DFT results

TiMoCoNi [F-43m, #216] / EAM (force field) / longitudinal sound speed in the polycrystalline material: 4.936 km/s / polycrystalline transverse sound velocity: 2.130 km/s / Debye temperature from elastic wave velocities: 296.3 K
Li4SiO4 [Cmcm] / DFT (PBEsol) / harmonic mean of the directional hole effective masses: 2.671 m_0 / Voigt–Reuss–Hill shear modulus: 55.84 GPa / E$_{Hill}$: 140.1 GPa / Hill-averaged Poisson ratio: 0.254 / longitudinal sound speed in the polycrystalline material: 8.303 km/s; vs experimental value: Li4SiO4 (P21/m): Young's modulus = 138 GPa (ceramic), Poisson's ratio = 0.24 (polycrystal, 293 K, 10% porosity)